Calculated properties

Calculations on zinc-blende BeS [F-43m] (temperature: 300) with DFT-HSE06 yield a HSE06 BTE lattice thermal conductivity κL in the best-conducting direction at 300 K of 168.82 W/(m K), a direction-averaged LTC in the isotopically pure limit at 300 K (phonon BTE at the HSE06 level) of 183.71 W/(m K), a HSE06-BTE ratio of four-phonon to total scattering for heat-conducting modes at T = 300 K of 5.4 %, a κ-weighted median phonon MFP (HSE06, BTE, 300 K) of 213.9 nm, a HSE06 lattice thermal conductivity in the a direction at 300 K from the phonon BTE of 168.82 W/(m K) and a κL along b at 300 K (BTE, HSE06) of 168.82 W/(m K).

Calculations on Zr3Al2SiC5 [P63mc] with r²SCAN+rVV10 yield a cell volume per atom of 12 Å^3/atom.